{"compound": "Pt3TeS2Se3", "space_group": "Cm, no. 8", "system": "uniaxial strain ε = -3% along [010]", "method": "r2SCAN+D3(BJ)", "maximum first-shell bond length around sulfur [Å]": 2.433, "mean lateral strain ε_lat [%]": 1.953}
{"compound": "Y6C3Se2S", "space_group": "C2/m", "system": "at 3 GPa", "method": "r²SCAN", "maximum first-shell bond length around sulfur [Å]": 2.844, "volume change [%]": -2.657}
{"compound": "Bi2Sb2SSeTe4", "space_group": "Cm, no. 8", "system": "uniaxial strain ε = -2% along [001]", "method": "r2SCAN+D3(BJ)", "maximum first-shell bond length around sulfur [Å]": 2.822, "mean lateral strain ε_lat [%]": 0.679}
{"compound": "SbNS2Cl6", "space_group": "Immm, no. 71", "method": "HSE06+D3", "maximum first-shell bond length around sulfur [Å]": 1.475}
{"compound": "Mg2OS", "space_group": "Pmmn, no. 59", "system": "under 6 GPa", "method": "r²SCAN", "maximum first-shell bond length around sulfur [Å]": 2.729, "volume change [%]": -5.203}
{"compound": "GaInSTe", "space_group": "Pm, no. 6", "system": "(001) biaxial strain, ε = -2%", "method": "GGA-PBEsol", "maximum first-shell bond length around sulfur [Å]": 2.561, "strain perpendicular to the (001) plane [%]": 1.004}
{"compound": "Cd4S3Te", "space_group": "Cm, no. 8", "system": "uniaxial strain ε = -0.5% along [100]", "method": "HSE", "maximum first-shell bond length around sulfur [Å]": 2.608, "mean lateral strain ε_lat [%]": 0.172}
{"compound": "Ga2ZnSTe2Se", "space_group": "P1, no. 1", "system": "(100) biaxial strain, ε = +0.8%", "method": "r²SCAN", "maximum first-shell bond length around sulfur [Å]": 2.389, "strain perpendicular to the (100) plane [%]": -0.604}
{"compound": "Al2Ag2Se2TeS", "space_group": "P1, no. 1", "method": "r²SCAN", "maximum first-shell bond length around sulfur [Å]": 2.572}
{"compound": "ZrHfS2Se2", "space_group": "Cm, no. 8", "system": "uniaxial strain ε = +3% along [010]", "method": "HSE06+D3", "maximum first-shell bond length around sulfur [Å]": 2.571, "mean lateral strain ε_lat [%]": -0.529}
{"compound": "SnW2S3Se3", "space_group": "Cm, no. 8", "system": "(001) biaxial strain, ε = -0.8%", "method": "r2SCAN+D3(BJ)", "maximum first-shell bond length around sulfur [Å]": 2.639, "strain perpendicular to the (001) plane [%]": 0.503}
{"compound": "ZnCd3S3Te", "space_group": "Pm, no. 6", "system": "(010) biaxial strain, ε = +0.5%", "method": "HSE", "maximum first-shell bond length around sulfur [Å]": 2.578, "strain perpendicular to the (010) plane [%]": -0.479}
{"compound": "AgSO4 (silver(II) sulphate)", "space_group": "P-1, no. 2", "system": "(010) biaxial strain, ε = -3%", "method": "r²SCAN", "maximum first-shell bond length around sulfur [Å]": 1.487, "strain perpendicular to the (010) plane [%]": 3.240}
{"compound": "BaMg2SeS2", "space_group": "Immm", "method": "r²SCAN", "maximum first-shell bond length around sulfur [Å]": 2.638}
{"compound": "GaPOS3", "space_group": "P1, no. 1", "system": "uniaxial strain ε = +1.2% along [001]", "method": "r²SCAN", "maximum first-shell bond length around sulfur [Å]": 2.287, "mean lateral strain ε_lat [%]": -0.205}
{"compound": "TiPt2S3Se3", "space_group": "Cm", "system": "-0.75% biaxial strain in the (001) plane", "method": "r2SCAN+D3(BJ)", "maximum first-shell bond length around sulfur [Å]": 2.513, "strain perpendicular to the (001) plane [%]": 0.811}
{"compound": "HgAgNaGeSSe3", "space_group": "P1, no. 1", "system": "(010) biaxial strain, ε = -2%", "method": "HSE", "maximum first-shell bond length around sulfur [Å]": 2.661, "strain perpendicular to the (010) plane [%]": 2.413}
{"compound": "PdNi2S4", "space_group": "Cmmm, no. 65", "system": "under 3 GPa", "method": "r²SCAN", "maximum first-shell bond length around sulfur [Å]": 2.368, "volume change [%]": -3.111}
{"compound": "GeS2", "space_group": "Fdd2", "system": "+1.6% uniaxial strain along [010]", "method": "GGA-PBEsol", "maximum first-shell bond length around sulfur [Å]": 2.243, "mean lateral strain ε_lat [%]": -0.143}
{"compound": "α-stannous sulfide", "system": "uniaxial strain ε = -2.25% along [010]", "method": "HSE", "maximum first-shell bond length around sulfur [Å]": 2.635, "mean lateral strain ε_lat [%]": 1.199}
{"compound": "Zn2MgS2Te", "space_group": "Imm2, no. 44", "system": "uniaxial strain ε = -2.4% along [100]", "method": "r²SCAN", "maximum first-shell bond length around sulfur [Å]": 2.453, "mean lateral strain ε_lat [%]": 0.668}
{"compound": "orthorhombic silicon(IV) sulfide", "system": "uniaxial strain ε = -1.5% along [100]", "method": "HSE06+D3", "maximum first-shell bond length around sulfur [Å]": 2.125, "mean lateral strain ε_lat [%]": 0.433}
{"compound": "HfSn2S4Se2", "space_group": "Cm", "system": "-1.2% biaxial strain in the (001) plane", "method": "r2SCAN+D3(BJ)", "maximum first-shell bond length around sulfur [Å]": 2.660, "strain perpendicular to the (001) plane [%]": 0.772}
{"compound": "ZnHg2CdTeS3", "space_group": "Amm2, no. 38", "method": "r²SCAN", "maximum first-shell bond length around sulfur [Å]": 2.606}